Calculated properties

With PBE0@PBE, we obtain for a two-dimensional (2D) nanosheet of MgSbSe<sub>3</sub> an IP of 6.93 eV. With GGA-PBE, we obtain for a (11-20)-oriented trigonal InGaAs<sub>2</sub> surface [#156] (slab thickness = 10.3 Å) a theoretical electronic band gap of 0.96 eV. Experiment gives bulk Ga0.5In0.5As (alloy, F-43m) a band gap of 0.81 eV. With revPBE, we obtain for a (111)-oriented cubic CoCu<sub>3</sub> surface [#221] (slab thickness = 4.1 Å) a D(E) averaged from about 0.2 eV below to about 0.2 eV above E<sub>F</sub> of 1.030 states/eV per atom, a spin polarization near the Fermi level of -73.29 % and a largest local spin magnetic moment μ<sub>spin</sub> of 1.576 μB. Calculations on a (11-20)-oriented trigonal Ga<sub>3</sub>AsSb<sub>2</sub> surface [#156] (slab thickness = 4.2 Å) with GGA-PBE (remark: doubtful: it includes the strain energy of another functional's geometry) yield an E<sub>surf</sub> of 0.33 J/m².